First-principles data

Compound; Symmetry; System; Method; Remark; Result
Ni4Cu3; I4/mmm; (100) surface, 6.2 Å film; r2SCAN; -; "average nearest-neighbor distance ⟨dNN⟩ 2.406 angstrom; extent of the slab's atomic coordinates along the surface normal 4.915 angstrom; smallest interatomic separation 2.367 angstrom"
cerium(IV) oxide; -; (111)-oriented slab, roughly 9 Å in thickness, outermost O sites occupied by S; PBEsol; -; "average nearest-neighbor distance ⟨dNN⟩ 2.410 angstrom; thickness excluding van der Waals radii 9.316 angstrom; separation between a replacement atom and the closest atom in the rest of the thin film 2.693 angstrom"
trigonal Pb2 Sr1 Te3; P-3m1; (11-20)-oriented surface, film thickness 11.5 Å; HSE06; -; "average nearest-neighbor distance ⟨dNN⟩ 3.159 angstrom; extent of the slab's atomic coordinates along the surface normal 9.364 angstrom; smallest interatomic separation 3.065 angstrom"
cubic barium boride; Pm-3m; (110)-oriented surface, film thickness 15.0 Å; PBEsol; -; "average nearest-neighbor distance ⟨dNN⟩ 1.905 angstrom; extent of the slab's atomic coordinates along the surface normal 13.63 angstrom; smallest interatomic separation 1.596 angstrom"
HfSiO4; I41/amd; (110) surface, 9.3 Å film; r2SCAN; -; "average nearest-neighbor distance ⟨dNN⟩ 1.711 angstrom; extent of the slab's atomic coordinates along the surface normal 8.825 angstrom; smallest interatomic separation 1.617 angstrom"
YTi2Ru3; P4/mmm; (110) surface, 6.6 Å film; r2SCAN; -; "average nearest-neighbor distance ⟨dNN⟩ 2.616 angstrom; extent of the slab's atomic coordinates along the surface normal 5.300 angstrom; smallest interatomic separation 2.524 angstrom"
cubic Pt1 Zn2 Zr1; F-43m; (110)-oriented surface, film thickness 4.5 Å; r2SCAN; -; "average nearest-neighbor distance ⟨dNN⟩ 2.616 angstrom; extent of the slab's atomic coordinates along the surface normal 3.206 angstrom; smallest interatomic separation 2.567 angstrom"
rhombohedral Ir1 K1 Se2; R-3m; (11-20)-oriented surface, film thickness 7.7 Å; r2SCAN; -; "average nearest-neighbor distance ⟨dNN⟩ 2.629 angstrom; extent of the slab's atomic coordinates along the surface normal 6.843 angstrom; smallest interatomic separation 2.382 angstrom"
antifluorite lithium sulphide; -; (110)-oriented surface, film thickness 22.1 Å; r2SCAN; doubtful; "average nearest-neighbor distance ⟨dNN⟩ 2.431 angstrom; extent of the slab's atomic coordinates along the surface normal 19.92 angstrom; smallest interatomic separation 2.376 angstrom"
monoclinic Mo1 Ti4; P21/m; (010)-oriented surface, film thickness 8.7 Å; r2SCAN; -; "average nearest-neighbor distance ⟨dNN⟩ 2.572 angstrom; extent of the slab's atomic coordinates along the surface normal 6.701 angstrom; smallest interatomic separation 2.509 angstrom"
tetragonal Bi1 O2 Zr2; I4/mmm; (101)-oriented surface, film thickness 7.1 Å; r2SCAN; -; "average nearest-neighbor distance ⟨dNN⟩ 2.256 angstrom; extent of the slab's atomic coordinates along the surface normal 5.616 angstrom; smallest interatomic separation 1.977 angstrom"
CoCuSn2; P-6m2; (11-20) surface, 10.0 Å film; PBEsol; -; "average nearest-neighbor distance ⟨dNN⟩ 2.514 angstrom; extent of the slab's atomic coordinates along the surface normal 8.178 angstrom; smallest interatomic separation 2.335 angstrom"
tetragonal Ga1 Ni2 Si1; P4/mmm; (110)-oriented surface, film thickness 7.9 Å; r2SCAN; -; "average nearest-neighbor distance ⟨dNN⟩ 2.367 angstrom; extent of the slab's atomic coordinates along the surface normal 6.189 angstrom; smallest interatomic separation 2.287 angstrom"
tetragonal Ni1 Rh2 Ta1; I4/mmm; (100)-oriented surface, film thickness 5.8 Å; r2SCAN; -; "average nearest-neighbor distance ⟨dNN⟩ 2.605 angstrom; extent of the slab's atomic coordinates along the surface normal 3.894 angstrom; smallest interatomic separation 2.542 angstrom"
orthorhombic Fr2 Ni3 Te4; Fmmm; (110)-oriented surface, film thickness 5.7 Å; r2SCAN; -; "average nearest-neighbor distance ⟨dNN⟩ 2.740 angstrom; extent of the slab's atomic coordinates along the surface normal 4.339 angstrom; smallest interatomic separation 2.321 angstrom"
trigonal Ir2 Ru1 Si2; P-3m1; (0001)-oriented surface, film thickness 10.2 Å; r2SCAN; -; "average nearest-neighbor distance ⟨dNN⟩ 2.400 angstrom; extent of the slab's atomic coordinates along the surface normal 8.230 angstrom; smallest interatomic separation 2.377 angstrom"
tetragonal Dy1 Ir2 Si2; I4/mmm; (100)-oriented surface, film thickness 4.0 Å; PBEsol; -; "average nearest-neighbor distance ⟨dNN⟩ 2.447 angstrom; extent of the slab's atomic coordinates along the surface normal 2.336 angstrom; smallest interatomic separation 2.321 angstrom"
monoclinic As3 Sn1 Zn2; Cc; (010)-oriented surface, film thickness 12.2 Å; r2SCAN; -; "average nearest-neighbor distance ⟨dNN⟩ 2.451 angstrom; extent of the slab's atomic coordinates along the surface normal 10.88 angstrom; smallest interatomic separation 2.388 angstrom"
triclinic Re1 S1 Te1; P-1; ultrathin sheet, 1 monolayer; HSE06+D3; -; "average nearest-neighbor distance ⟨dNN⟩ 2.431 angstrom; thickness excluding van der Waals radii 3.460 angstrom; length of lattice vector a 6.641 angstrom; length of lattice vector b 6.868 angstrom"
As1 I6 Li2 Tl1; -; (11-20)-oriented slab, ≈11-Å-thick layer with the outermost I substituted by Cl, indices in the ordered crystal's lattice basis; PBEsol; -; "average nearest-neighbor distance ⟨dNN⟩ 2.689 angstrom; thickness excluding van der Waals radii 9.376 angstrom; separation between a replacement atom and the closest atom in the rest of the thin film 2.295 angstrom"
Mg2GeSi2O8; C2/m; (001) surface, 7.6 Å film; r2SCAN; -; "average nearest-neighbor distance ⟨dNN⟩ 1.710 angstrom; extent of the slab's atomic coordinates along the surface normal 6.893 angstrom; smallest interatomic separation 1.562 angstrom"
tetragonal samarium oxide bromide; P4/nmm; (100)-oriented surface, film thickness 5.8 Å; PBEsol; -; "average nearest-neighbor distance ⟨dNN⟩ 2.469 angstrom; extent of the slab's atomic coordinates along the surface normal 3.963 angstrom; smallest interatomic separation 2.136 angstrom"
Ti2Nb2C3N; R-3m; (11-20) surface, 6.2 Å film; r2SCAN; -; "average nearest-neighbor distance ⟨dNN⟩ 2.056 angstrom; extent of the slab's atomic coordinates along the surface normal 4.758 angstrom; smallest interatomic separation 1.978 angstrom"
Ca3Co4Ga2; C2/m; (010) surface, 8.2 Å film; PBEsol; -; "average nearest-neighbor distance ⟨dNN⟩ 2.459 angstrom; extent of the slab's atomic coordinates along the surface normal 6.484 angstrom; smallest interatomic separation 2.244 angstrom"
tetragonal Ba1 Fe1 P2 W1; I-4m2; (100)-oriented surface, film thickness 3.8 Å; PBEsol; -; "average nearest-neighbor distance ⟨dNN⟩ 2.462 angstrom; extent of the slab's atomic coordinates along the surface normal 2.858 angstrom; smallest interatomic separation 2.272 angstrom"
orthorhombic dicalcium plumbide; Pnma; (100)-oriented surface, film thickness 7.4 Å; PBEsol; -; "average nearest-neighbor distance ⟨dNN⟩ 3.191 angstrom; extent of the slab's atomic coordinates along the surface normal 6.645 angstrom; smallest interatomic separation 3.061 angstrom"
Y3Si; -; (010) film, about 14 Å thick, with Lu for the outermost Y; PBEsol; -; "average nearest-neighbor distance ⟨dNN⟩ 2.878 angstrom; thickness excluding van der Waals radii 12.15 angstrom; separation between a replacement atom and the closest atom in the rest of the thin film 2.800 angstrom"
rhombohedral F6 In1 Zn1; R-3; (11-20)-oriented surface, film thickness 10.5 Å; r2SCAN; -; "average nearest-neighbor distance ⟨dNN⟩ 1.918 angstrom; extent of the slab's atomic coordinates along the surface normal 11.36 angstrom; smallest interatomic separation 1.778 angstrom"
La4PdAg3; P4/mmm; (110) surface, 10.6 Å film; r2SCAN; -; "average nearest-neighbor distance ⟨dNN⟩ 3.055 angstrom; extent of the slab's atomic coordinates along the surface normal 8.304 angstrom; smallest interatomic separation 2.906 angstrom"
rhombohedral Ba1 In1 Rh2; R-3m; (10-10)-oriented surface, film thickness 6.7 Å; r2SCAN; -; "average nearest-neighbor distance ⟨dNN⟩ 2.665 angstrom; extent of the slab's atomic coordinates along the surface normal 5.636 angstrom; smallest interatomic separation 2.521 angstrom"
tetragonal Mn4 Ti5 W1; P4/mmm; (110)-oriented surface, film thickness 4.2 Å; PBEsol; -; "average nearest-neighbor distance ⟨dNN⟩ 2.353 angstrom; extent of the slab's atomic coordinates along the surface normal 2.409 angstrom; smallest interatomic separation 2.261 angstrom"
orthorhombic C1 Si6 Sn3; Imm2; (010)-oriented surface, film thickness 5.9 Å; r2SCAN; -; "average nearest-neighbor distance ⟨dNN⟩ 2.318 angstrom; extent of the slab's atomic coordinates along the surface normal 4.808 angstrom; smallest interatomic separation 1.962 angstrom"